DFT results

Ni3Si (trinickel silicide) (Pm-3m) was studied in DFT (r2SCAN), where its spin polarisation of the current, negative for the minority spin equals 0.00 %, its lowest plasma frequency of any direction equals 1.96 eV, its highest plasma frequency of any direction equals 1.96 eV, its resistivity times mean free path equals 24.1 10⁻¹⁶ Ω m², its resistivity times mean free path, along the best axis equals 24.1 10⁻¹⁶ Ω m² and its resistivity times mean free path, along the worst axis equals 24.1 10⁻¹⁶ Ω m².
Zr2Ni3Si (P63/mmc) was studied in DFT (r2SCAN), where its spin polarisation of the current, negative for the minority spin equals 0.00 %, its lowest plasma frequency of any direction equals 2.45 eV, its highest plasma frequency of any direction equals 2.69 eV, its resistivity times mean free path equals 17.6 10⁻¹⁶ Ω m², its resistivity times mean free path, along the best axis equals 15.5 10⁻¹⁶ Ω m² and its resistivity times mean free path, along the worst axis equals 24.0 10⁻¹⁶ Ω m².